{"formula": "solid Mn(C5H5)(C3H4)(CO)2 (C3H4 has SMILES C=C=C)", "case": "molecular crystal, space group P21/c, 8 formula units per primitive cell", "xc": "rev-vdW-DF2", "mean Mn-C bond length [Å]": 2.046, "shortest intermolecular C-H contact [Å]": 2.66, "shortest intermolecular O-H contact [Å]": 2.41, "shortest intermolecular H-H contact [Å]": 2.20, "shortest intermolecular Mn-C contact [Å]": 4.25}